Q: What does r2SCAN+rVV10 give for AsNS2F6 in C2/m (at 1 GPa)?
A: The volume is 14.4 Å³ per atom.